Calculated properties

We ran r2SCAN+rVV10 on Ce2TlCs3Te6 [C2/m] and found that its mean Bader effective charge QB of Cs is 0.76 e, its mean Bader effective charge QB of Tl is 0.43 e, its mean Bader effective charge QB of Ce is 1.71 e and its mean Bader effective charge QB of Te is -1.02 e.
When Li4CrW3O12 [P1] is calculated with r2SCAN+U, the me* at 2° from c is 0.70 m0, the effective mass of electrons (21° from the normal to the a–c plane) is 8.2 m0 and the CB effective mass me* at 21° from the a* direction is 15 m0.